DFT results

gas-phase ion-pair formation e⁻ + ZrCl3(NEt2) → ZrCl2(NEt2)⁺ (rearranged) + Cl⁻ + e⁻; r2SCAN-D4//ωB97X-D3(BJ) (remark: not checked against measurements); 0 K thermochemical threshold energy: 7.92 eV